Calculated properties

| Formula | Symmetry | System | Theory | Calculated energy band gap [eV] |
|---|---|---|---|---|
| Zr-Ru-In compound Zr₂RuIn | P4/mmm | at p = 4 GPa | DFT-HSE06 | 0.0 |